| compound | space group | theory | directional harmonic mean hole mass ⟨1/mh*⟩⁻¹ [m_e] |
|---|---|---|---|
| TiSi₂O₆ | C2 | DFT-r2SCAN | 2.792 |